[PBEsol on HSE06 geometries] monoclinic HfO2 (P21/c), Lu on Hf's site next to interstitial Cu, charge -1, spin 1/2, about C1 symmetry, nucleus: O with 1 Cu at 1.96 Å, 2 Hf at 2.07 to 2.11 Å and 1 Lu at 2.22 Å, 1.96 Å from the atom with the most spin (remark: this charge is never the stable one): isotropic ¹⁷O hyperfine coupling a = -23.5 MHz, axial ¹⁷O hyperfine coupling b (A∥ = a + 2b) = -12.0 MHz, quadrupole coupling eQVzz/h of ¹⁷O = -2.70 MHz, net spin on the atom (in its Voronoi cell) = 0.075 electrons